Formula & Case & Functional & Remark & Result \\
\hline
antiparallel bilayer of GaSe-type GaTe sliding from AbbA BaaB to AbbA CbbC stacking & site letters run upward through the stack, cations lowercase and anions uppercase & optB86b-vdW & not checked against measurements; sensitive to the choice of valence shells & interlayer binding energy (in AbbA CbbC stacking) 18.49 meV/Å²; sliding barrier (out of AbbA CbbC stacking) 23.04 meV per unit cell; sliding barrier per area (out of AbbA CbbC stacking) 1.596 meV/Å²; sliding barrier (out of AbbA BaaB stacking) 17.97 meV per unit cell; peak interlayer shear stress (out of AbbA CbbC stacking) 343 MPa \\
amorphous InGaZnO$_4$ with no adsorbates or capping groups & etch step COF2(g) → COF (on 1 Ga and 1 O) + F (on 2 Zn), with the surface's O-Ga and In-O formed (COF2 breaking its C-F bond), 1.16 nm² surface cell & r2SCAN+rVV10 & one patch of a glass that a learned potential made; the saddle covers only a later part of the step; charges from the smooth valence density & Bader charge of the reacting In atom at the transition state 1.85 e; Bader charge of the reacting O atom at the transition state -1.24 e; Bader charge of the reacting C atom at the transition state 2.38 e; Bader charge of the reacting F atom at the transition state -0.66 e \\
a single Bi adatom at a close-packed step of W(110) & - & transition-state theory on PBEsol with r2SCAN+rVV10's prefactor & the same calculation in r2SCAN+rVV10 missed its lab check on barriers & rate per path of descending the step by a hop (25 °C) 0.16 s⁻¹; rate per path of descending the step by a hop (100 °C) 62 s⁻¹; rate per path of descending the step by a hop (250 °C) 56000 s⁻¹; rate per path of descending the step by a hop (400 °C) 2.4e+06 s⁻¹ \\
fluorinated monoclinic HfO2(-111), with 18.3 F per nm² & N atom (bonded to 2 C and Hf; one of 3 alike) of intact adsorbed Hf(NEtMe)4, coverage 0.76 per nm² & HSE06 ΔSCF on r2SCAN+rVV10 geometries & not checked against measurements; the surface is metastable, as it has a lower form; a bond of the surface opens & core-level N 1s binding-energy shift (relative to N bonded to 2 C and Hf in gaseous Hf(NEtMe)4) 0.98 eV \\